{"formula": "CaGe2P2", "sg": "#166", "xc": "TM", "near-Fermi-level density of states (DOS, window half-width ≈ 0.2 eV) [states/eV per atom]": 0.085}